Calculated properties

Formula & Space group & Case & Functional & Remark & Distance from the Au atom to its nearest neighbour, Se (charge +1) [Å] & Distance from the Au atom to its nearest neighbour, Se (charge -1) [Å] \\
\hline
orthorhombic Sb$_{2}$Se$_{3}$ & No. 62 & interstitial Au atom & r2SCAN+rVV10 & this charge state isn't settled & 2.39 & 2.68 \\